Calculated properties

According to LAK, Mo₆BGe₂ (P3̄1m, no. 162) (remark: doubtful: it includes the strain energy of another functional's geometry) has a mixing enthalpy with respect to P3̄1m Mo₂Ge and P3̄1m Mo₂B of 31.55 meV per atom.